First-principles data

VTe2H [R3m], neutral vanadium-site vacancy (v(V)), supercell size: 28 atoms, reference: pure elements
functional: rVV10
remark: doubtful
defect formation enthalpy ΔH_f: 3.0 eV

Ba2IrGaN [P4/mmm]
functional: TM
remark: doubtful: it includes the strain energy of another functional's geometry
formation energy: -0.4 eV/atom